First-principles data

| Crystal | Space group | Functional | Result |
|---|---|---|---|
| tetragonal TiAg2 | P4/nmm | DFT (r2SCAN) | volume-specific absorption cross-section σ_abs/V of a small sphere in H₂O (400–700 nm) 17 μm²/μm³; volume-specific absorption cross-section σ_abs/V of a small sphere in H₂O (700–1350 nm) 4.5 μm²/μm³ |
| monoclinic CaCrO2Br | C2/m | r2SCAN+U shifted to the HSE06 gap | lowest photon energy with direct absorption coefficient α_dir ≥ 1 μm⁻¹ 4.01 eV; theoretical excess of the optical onset over the energy gap 0.01 eV; lowest photon energy with direct absorption coefficient α_dir ≥ 10 μm⁻¹ 4.31 eV; α_direct at λ = 589 nm 0.00 per μm; η_max of an ideal 0.5 μm thick solar cell (direct transitions only) 0.0 % |
| cubic LiY3S4 | Pm-3m | DFT (r2SCAN) | optical dielectric constant (real part, 633 nm) -2.0; dielectric loss factor ε″ at 633 nm wavelength 1.9 |
| D0a NbPt3 | - | DFT (r2SCAN) | optical dielectric constant (real part, 633 nm) 16; dielectric loss factor ε″ at 633 nm wavelength 29 |
| tetragonal ordered Ba0.5Sr0.5H2 | P4/mmm | r2SCAN shifted to the HSE06 gap | theoretical excess of the optical onset over the energy gap 1.36 eV; lowest photon energy with direct absorption coefficient α_dir ≥ 10 μm⁻¹ 3.91 eV; α_direct at λ = 589 nm 0.00 per μm; η_max of an ideal 0.5 μm thick solar cell (direct transitions only) 2.0 % |
| Cs2TlPdF6 | Fm-3m | DFT (r2SCAN) | net spin moment 0.1 μB/atom |
| tetragonal LiCuPdCl6 | P4_2nm | r2SCAN shifted to the HSE06 gap | static refractive index n(0) 2.63; clamped-ion dielectric permittivity ε(∞) 6.94; real refractive index (589 nm) 2.38; zero-frequency electronic birefringence Δn(0) 0.212; birefringence value (Δn) at λ = 589 nm 1.080; lowest photon energy with direct absorption coefficient α_dir ≥ 1 μm⁻¹ 1.54 eV |
| Ba4Ga6O12S | I-43m | DFT (r2SCAN) | E_form -2.4 eV/atom |